Computed values

Task: estimate the r2SCAN, for the best-conducting or the mean polarisation result for tetragonal Hg2In3 in I4/mmm, #139.
Answer: energy ħω_pl of the lowest plasma resonance (highest-conductivity or mean polarisation) 10.01 eV

Q: What does DFT-r2SCAN give for Ac3Au3Sb4 in I-43d?
A: The direction-averaged CLTE at room temperature (full QHA with r2SCAN) is 15.6 ppm/K and the percentage of the positive CTE contribution offset by negative-Grüneisen modes at room temperature (r2SCAN) is 0.00 %.